Computed values

| crystal | system | theory | remark | result |
|---|---|---|---|---|
| a-In–Ga–Zn–O with cation ratio In:Ga:Zn = 1:1:4 | H atom (neighbours Zn at 1.71 Å (which has 3 O), In at 1.98 Å (5 O); nearest O at 2.46 and 2.57 Å) at interstitial H (charge 0; as H on metal; nearest metals Zn at 1.7 Å, In at 2.0 Å, Zn at 2.7 Å, In at 2.8 Å and Zn at 3.2 Å) | HSE06 on r2SCAN geometries | a learned potential made the glass; the structure isn't a minimum in HSE06; this form is never the stable one in HSE06 | atomic s spin population ρ_s in the PAW sphere 0.163 electrons |
| a-In–Ga–Zn–O with cation ratio In:Ga:Zn = 1:1:2 | In atom (neighbours O at 2.07, 2.08, 2.14 and 2.15 Å; nearest metal In at 3.00 Å; 2.8 Å from the defect) at an O vacancy holding one H (charge 0; as H on metal; the missing O was bonded to 3 In and 1 Zn; nearest metals Zn at 1.9 Å, In at 2.2 Å, In at 2.8 Å, In at 3.4 Å and Zn at 3.8 Å) | DFT (r2SCAN) | a learned potential made the glass; this form is never the stable one in HSE06 | atomic s spin population ρ_s in the PAW sphere 0.009 electrons; p spin population ρ_p inside the atom's PAW sphere 0.021 electrons; l = 2 spin population in the atom's PAW augmentation sphere 0.009 electrons |
| a-InGaZnO4 cooled at a rate of 3 × 10¹² K/s | In atom (neighbours O at 2.09, 2.13, 2.24, 2.26, 2.27 and 2.29 Å; nearest metal Ga at 3.07 Å; 4.62 Å from the defect) at an O vacancy (charge +1; the missing O was bonded to 3 In; nearest metals In at 1.8 Å, In at 2.3 Å, In at 2.4 Å, Ga at 2.9 Å and Ga at 3.5 Å) | HSE06 on r2SCAN geometries | a learned potential made the glass; it may ionize in a larger cell; this form is never the stable one in HSE06 | atomic s spin population ρ_s in the PAW sphere 0.005 electrons; p spin population ρ_p inside the atom's PAW sphere 0.001 electrons; l = 2 spin population in the atom's PAW augmentation sphere 0.000 electrons |
| amorphous Ga-Zn mixed oxide with a molar Ga-to-Zn ratio of 1:1 | O atom (neighbours Ga at 1.87 Å (which has 4 O), Ga at 1.89 Å (3 O), Zn at 1.94 Å (4 O); 3.09 Å from the defect) at an O vacancy (charge +1; the missing O was bonded to 2 Ga and 1 Zn; nearest metals Ga at 1.8 Å, Zn at 2.5 Å, Ga at 2.7 Å, Zn at 3.6 Å and Ga at 3.7 Å) | HSE06 on r2SCAN geometries | a learned potential made the glass; this form is never the stable one in HSE06 | atomic s spin population ρ_s in the PAW sphere 0.009 electrons; p spin population ρ_p inside the atom's PAW sphere 0.043 electrons |
| amorphous Ga2O3 | Ga atom (neighbours O at 1.78, 1.89 and 1.92 Å; nearest metal Ga at 2.97 Å; 1.65 Å from the defect) with the most spin in its sphere at an O vacancy (charge +1; the missing O was bonded to 4 Ga; nearest metals Ga at 1.7 Å, Ga at 2.1 Å, Ga at 2.2 Å, Ga at 2.3 Å and Ga at 3.3 Å) | DFT (r2SCAN) | a learned potential made the glass; this form is never the stable one in HSE06 | atomic s spin population ρ_s in the PAW sphere 0.140 electrons; p spin population ρ_p inside the atom's PAW sphere 0.123 electrons; l = 2 spin population in the atom's PAW augmentation sphere 0.002 electrons |
| amorphous Ga-Zn oxide (Ga:Zn = 1:2) | H atom (neighbours Zn at 1.62 Å (which has 4 O), Zn at 1.69 Å (3 O); nearest O at 2.20 and 2.65 Å) at interstitial H (charge 0; as H on metal; nearest metals Zn at 1.6 Å, Zn at 1.7 Å, Ga at 2.6 Å, Zn at 2.7 Å and Zn at 2.9 Å) | HSE06 on r2SCAN geometries | a learned potential made the glass; the structure isn't a minimum in HSE06; this form is never the stable one in HSE06 | atomic s spin population ρ_s in the PAW sphere 0.111 electrons |
| amorphous In-Ga-Zn oxide (In:Ga:Zn = 1:3:6) | Zn atom (neighbours O at 1.88, 1.95, 1.99 and 2.14 Å; nearest metal Zn at 2.82 Å; 2.38 Å from the defect) at an O vacancy (charge +1; the missing O was bonded to 2 Ga and 2 Zn; nearest metals Ga at 1.9 Å, Zn at 2.4 Å, Zn at 2.4 Å, Ga at 2.7 Å and Ga at 3.5 Å) | HSE06 on r2SCAN geometries | a learned potential made the glass; this form is never the stable one in HSE06 | atomic s spin population ρ_s in the PAW sphere 0.001 electrons; p spin population ρ_p inside the atom's PAW sphere 0.002 electrons; l = 2 spin population in the atom's PAW augmentation sphere 0.006 electrons |
| amorphous In-Ga-Zn oxide (In:Ga:Zn = 5:1:6) | O atom (neighbours Zn at 1.91 Å (which has 4 O), Zn at 1.92 Å (3 O), In at 2.07 Å (5 O); 2.58 Å from the defect) at interstitial H (charge 0; as H on metal; nearest metals Zn at 1.7 Å, Zn at 1.8 Å, Ga at 2.9 Å, In at 3.0 Å and Zn at 3.1 Å) | HSE06 on r2SCAN geometries | a learned potential made the glass; the structure isn't a minimum in HSE06; this form is never the stable one in HSE06 | atomic s spin population ρ_s in the PAW sphere 0.003 electrons; p spin population ρ_p inside the atom's PAW sphere 0.124 electrons |
| a-In–Ga–Zn–O with cation ratio In:Ga:Zn = 2:3:1 | O atom (neighbours Zn at 1.97 Å (which has 4 O), In at 2.13 Å (5 O), In at 2.25 Å (6 O), In at 2.49 Å (4 O); 2.1 Å from the defect) at an O vacancy (charge +1; the missing O was bonded to 2 In and 1 Ga; nearest metals In at 1.7 Å, Ga at 1.8 Å, In at 2.5 Å, Ga at 2.9 Å and Zn at 3.0 Å) | DFT (r2SCAN) | a learned potential made the glass; this form is never the stable one in HSE06 | atomic s spin population ρ_s in the PAW sphere 0.009 electrons; p spin population ρ_p inside the atom's PAW sphere 0.069 electrons |
| a-In–Ga–Zn–O with cation ratio In:Ga:Zn = 1:3:2 | Zn atom (neighbours O at 1.96, 1.96, 2.11 and 2.28 Å; nearest metal Zn at 2.74 Å; 1.66 Å from the defect) at an O vacancy (charge +1; the missing O was bonded to 1 In, 1 Ga and 1 Zn; nearest metals Zn at 1.7 Å, Ga at 1.9 Å, In at 2.6 Å, Ga at 3.0 Å and Ga at 3.0 Å) | HSE06 on r2SCAN geometries | a learned potential made the glass; this form is never the stable one in HSE06 | atomic s spin population ρ_s in the PAW sphere 0.033 electrons; p spin population ρ_p inside the atom's PAW sphere 0.027 electrons; l = 2 spin population in the atom's PAW augmentation sphere 0.007 electrons |
| amorphous Ga-Zn mixed oxide with a molar Ga-to-Zn ratio of 5:1 | Ga atom (neighbours O at 1.85, 1.87, 1.87 and 1.91 Å; H at 2.02 Å; nearest metal Ga at 3.07 Å; 2.02 Å from the defect) at interstitial H (charge 0; as H on metal; nearest metals Ga at 2.0 Å, Ga at 2.4 Å, Ga at 2.9 Å, Ga at 3.0 Å and Ga at 3.0 Å) | DFT (r2SCAN) | a learned potential made the glass; this form is never the stable one in HSE06 | atomic s spin population ρ_s in the PAW sphere -0.003 electrons; p spin population ρ_p inside the atom's PAW sphere 0.005 electrons; l = 2 spin population in the atom's PAW augmentation sphere 0.017 electrons |
| a-In–Ga–Zn–O with cation ratio In:Ga:Zn = 3:1:2 | In atom (neighbours O at 2.19, 2.24, 2.24, 2.33 and 2.64 Å; H at 2.37 Å; nearest metal Ga at 2.86 Å; 2.2 Å from the defect) with the most spin in its sphere at an O vacancy holding one H (charge 0; as H on metal; the missing O was bonded to 2 In, 1 Ga and 1 Zn; nearest metals Zn at 1.9 Å, Ga at 2.0 Å, In at 2.1 Å, In at 2.2 Å and Ga at 3.7 Å) | LAK on r2SCAN geometries | a learned potential made the glass; it may ionize in a larger cell; this form is never the stable one in HSE06 | atomic s spin population ρ_s in the PAW sphere 0.207 electrons; p spin population ρ_p inside the atom's PAW sphere 0.075 electrons; l = 2 spin population in the atom's PAW augmentation sphere -0.001 electrons |
| a-In–Ga–Zn–O with cation ratio In:Ga:Zn = 4:2:3 | O atom (neighbours Ga at 1.80 Å (which has 3 O), Zn at 1.97 Å (4 O), In at 2.05 Å (5 O); 2.92 Å from the defect) at an O vacancy (charge +1; the missing O was bonded to 1 In, 1 Ga and 2 Zn; nearest metals Ga at 1.7 Å, Zn at 2.1 Å, Zn at 2.2 Å, In at 2.4 Å and Zn at 3.5 Å) | HSE06 on r2SCAN geometries | a learned potential made the glass; this form is never the stable one in HSE06 | atomic s spin population ρ_s in the PAW sphere 0.005 electrons; p spin population ρ_p inside the atom's PAW sphere 0.045 electrons |
| amorphous In-Ga mixed oxide with a molar In-to-Ga ratio of 3:1 | In atom (neighbours O at 2.04, 2.10, 2.16, 2.22 and 2.34 Å; nearest metal Ga at 3.16 Å; 2.38 Å from the defect) at an O vacancy (charge +1; the missing O was bonded to 3 In and 1 Ga; nearest metals Ga at 1.8 Å, In at 2.3 Å, In at 2.4 Å, In at 3.2 Å and In at 3.7 Å) | LAK on r2SCAN geometries | a learned potential made the glass; it may ionize in a larger cell; this form is never the stable one in HSE06 | atomic s spin population ρ_s in the PAW sphere 0.008 electrons; p spin population ρ_p inside the atom's PAW sphere 0.003 electrons; l = 2 spin population in the atom's PAW augmentation sphere 0.003 electrons |
| a-In–Ga–Zn–O with cation ratio In:Ga:Zn = 1:2:1 | Ga atom (neighbours O at 1.88, 1.88, 1.92, 2.07 and 2.21 Å; nearest metal In at 3.17 Å; 2.52 Å from the defect) at interstitial H (charge 0; as H on metal; nearest metals Zn at 1.7 Å, Ga at 2.5 Å, Ga at 2.8 Å, Ga at 2.9 Å and In at 2.9 Å) | DFT (r2SCAN) | a learned potential made the glass; this form is never the stable one in HSE06 | atomic s spin population ρ_s in the PAW sphere -0.002 electrons; p spin population ρ_p inside the atom's PAW sphere -0.002 electrons; l = 2 spin population in the atom's PAW augmentation sphere 0.000 electrons |
| amorphous In-Zn mixed oxide with a molar In-to-Zn ratio of 1:3 | O atom (neighbours Zn at 1.90 Å (which has 3 O), Zn at 2.08 Å (4 O), Zn at 2.14 Å (4 O), In at 2.21 Å (5 O); 2.59 Å from the defect) at an O vacancy holding two H (charge +1; as two H on metals; the missing O was bonded to 2 In and 2 Zn; nearest metals Zn at 1.8 Å, Zn at 2.4 Å, In at 2.5 Å, In at 2.6 Å and Zn at 2.7 Å) | DFT (r2SCAN) | a learned potential made the glass; the structure isn't a minimum in HSE06; this form is never the stable one in HSE06 | atomic s spin population ρ_s in the PAW sphere 0.001 electrons; p spin population ρ_p inside the atom's PAW sphere 0.069 electrons |